DFT results

Task: estimate the r²SCAN+rVV10 result for zincblende GaN with 16.7% B cation substitution (stress-free, one quasi-random Ga40B8N48 cell).
Answer: volume per cation site 20.50 Å³

Task: estimate the r²SCAN+rVV10 result for Pca2₁ HfO2:N (3.12% anion-site substitution, 1.56% of O sites vacant for charge compensation) ((001) film at +2% biaxial strain, Hf32O61N2 cell).
Answer: volume per cation site 34.16 Å³, mean polar displacement of the anions from their fluorite sites 0.256 Å and mean in-plane stress (positive if tensile) 8.8 GPa